First-principles data

With rSCAN, we obtain for Nb₂MoRu₄Ag in P4/mmm (-1% biaxial strain in the (001) plane) a mean density of states in a window of roughly ±0.2 eV centred on EF of 0.818 states/eV per atom.

Calculations on TiMoCo₆ in P-6m2 (at 16 GPa) with AM05 yield a mean density of states in a window of roughly ±0.2 eV centred on EF of 0.878 states/eV per atom.

With r2SCAN+SOC, we obtain for TiRh2Al5 in Cm a mean density of states in a window of roughly ±0.2 eV centred on EF of 0.477 states/eV per atom.

Calculations on CaGa₂Sb in P4/mmm with optPBE-vdW yield a mean density of states in a window of roughly ±0.2 eV centred on EF of 0.406 states/eV per atom.